DFT results

compound, case, theory, bond dissociation enthalpy at 298 K [kJ/mol], reaction entropy at 298 K and 1 bar [J/(mol K)]
gas-phase reaction TiCl3(acac) → TiCl2(acac) + Cl, acac: acetylacetonato, PBE0-D3(BJ), 288.0, 134